Simulation summary

Y3Ge2 (P4/mbm) by DFT-r2SCAN => atomic volume 24 Å³ per atom
Sr<sub>2</sub>Zn<sub>5</sub>Ga (Cmcm) by DFT-r2SCAN => atomic volume 22 Å³ per atom
BaScIn (P4/nmm) by DFT-r2SCAN => atomic volume 35 Å³ per atom
CaPdIn<sub>6</sub> (P4/mmm) by DFT-r2SCAN => atomic volume 25 Å³ per atom